Cd<sub>4</sub>Hg<sub>2</sub>STe<sub>5</sub> (#156), -1% biaxial strain in the (0001) plane
functional: LDA
calculated bandgap energy: 0.0 eV

RuCo<sub>2</sub>Ni<sub>2</sub> (#166), +1.6% biaxial strain in the (0001) plane, other dimensions held
functional: SCAN+rVV10
near-Fermi-level density of states (DOS, window half-width ≈ 0.2 eV): 1.176 states/eV per atom
spin polarization near E<sub>F</sub>: -43.04 %
maximum site-projected spin moment: 1.937 μB

TiSiC2 (P3m1)
functional: PBEsol
a: 3.241 Å
lattice parameter c: 5.044 Å
ρ<sub>calc</sub>: 3.617 g/cm3
mean NN distance: 1.912 Å

InO (#139)
functional: PET-OMAD-S (machine-learned potential)
frequency of the lowest Γ-point optical mode (negative values denote imaginary frequencies): 128.8 1/cm

KYS<sub>2</sub> (#166), +2% biaxial strain in the (11-20) plane, other dimensions held
functional: PET-OMAD-S (machine-learned potential)
remark: without LO-TO splitting
ω<sub>max</sub>(Γ): 257 1/cm

CuSn<sub>2</sub> (#225)
functional: PET-OMAD-S (machine-learned potential)
compression modulus: 72 GPa

Rh2Pd3 (I4/mmm)
functional: SOGGA
formation energy: 0.1 eV atom⁻¹

LaPtNAs (#129)
functional: optB86b-vdW
formation energy: -0.8 eV atom⁻¹